Computed values

Within harmonic transition-state theory on RPBE//rev-vdW-DF2, the reaction cyclo[CCCHCHCHCH]* → cyclo[CCCCHCHCH]* + H* on Al-terminated Al3Ti(110) is found to have a log10 of the forward rate constant in s⁻¹ (200 °C) of -4.6, a log10 of the forward rate constant in s⁻¹ (300 °C) of -1.5, a log10 of the forward rate constant in s⁻¹ (400 °C) of 0.6 and a log10 of the backward rate constant in s⁻¹ (300 °C, per site at unit coverages) of 3.2.
Within harmonic transition-state theory on r²SCAN+rVV10//rev-vdW-DF2, the reaction Ta(NH3)Cp(CO)2* → TaCp(CO)2* + NH3* on N-terminated ε-TaN(10-11) (remark: the same calculation in rev-vdW-DF2 missed its lab check on barriers; a bond is so stretched that an adsorbate may be little more than its pieces; a pose with a barely broken bond is lower; the barrier may be far too high, as the path may not begin at the reactant's lowest pose; only an estimate, as no saddle converged) is found to have a log10 of the forward rate constant in s⁻¹ (200 °C) of 10.6, a log10 of the forward rate constant in s⁻¹ (300 °C) of 11.1 and a log10 of the forward rate constant in s⁻¹ (400 °C) of 11.5.
Within harmonic transition-state theory on RPBE//rev-vdW-DF2, the reaction N2* → 2 N* on Ni-terminated δ-Ni2Si(100) (axes b < a < c) (remark: a much lower path may exist) is found to have a log10 of the forward rate constant in s⁻¹ (200 °C) of -20.8, a log10 of the forward rate constant in s⁻¹ (300 °C) of -15.2, a log10 of the forward rate constant in s⁻¹ (400 °C) of -11.3, a log10 of the backward rate constant in s⁻¹ (300 °C, per site at unit coverages) of 0.8 and a log10 of the reaction probability per collision from the gas (300 °C) of -25.8.
the reaction Si2* → 2 Si* on Al-terminated RuAl(100) was studied in harmonic transition-state theory on RPBE//rev-vdW-DF2, where its log10 of the forward rate constant in s⁻¹ (200 °C) equals 3.0, its log10 of the forward rate constant in s⁻¹ (300 °C) equals 4.7, its log10 of the forward rate constant in s⁻¹ (400 °C) equals 5.8 and its log10 of the backward rate constant in s⁻¹ (300 °C, per site at unit coverages) equals 4.8.